DFT results

Calculations on MoSe<sub>2</sub> (2H polytype, P63/mmc) containing 3.2×10²⁰ F atoms per cm³ on 1% of its Se lattice sites (bulk, supercell with neutral dopants, fixed undoped r2SCAN+rVV10 lattice, Wyckoff site symmetry m, spin-orbit coupling omitted) with LAK on r²SCAN+rVV10 geometries (remark: not checked against measurements; another form is close in energy, and other methods may prefer it) yield a percentage contribution of fluorine to the conduction band minimum (CBM) of 0.6 % and a minority-spin CBM minus majority-spin CBM of 0.001 eV. With r²SCAN on r²SCAN+rVV10 geometries, we obtain for 2H-WSe<sub>2</sub> (P63/mmc) with 6.25% of the Se atoms replaced by F (2.0×10²¹ cm⁻³) (bulk, supercell with neutral dopants, fixed undoped r2SCAN+rVV10 lattice, Wyckoff site symmetry m, spin-orbit coupling omitted) (remark: not checked against measurements; another form is close in energy, and other methods may prefer it) a percentage contribution of fluorine to the conduction band minimum (CBM) of 2.4 % and a minority-spin CBM minus majority-spin CBM of -0.010 eV.